DFT results

formula & system & functional & remark & energetically favored charge state with the Fermi level at the top of the valence band of amorphous HfO2 [e] & defect charge state with the Fermi level at the conduction band edge of amorphous HfO2 [e] \\
\hline
interstitial oxygen near the interface between amorphous HfO2 and the underlying amorphous Al2O3 & layer: amorphous HfO2, distance from interface 2: 4.4 Å, bonded atoms: 1 Hf + 2 O (charge +2), 3 Hf (charge -2) & HSE06 & one site in one model; shallow levels aren't counted & 1 & -2 \\
V_O with added S near the a-HfO2/a-SiO2 interface & a-HfO2 side of interface 1, d = 0.3 Å & HSE06 & one site in one model; shallow levels aren't counted; the passivant doesn't stay bonded at the defect; includes a wider rearrangement of the stack; a more oxidized form may be more stable; a charge that is stable in HSE06 wasn't tried in r2SCAN & 6 & -2 \\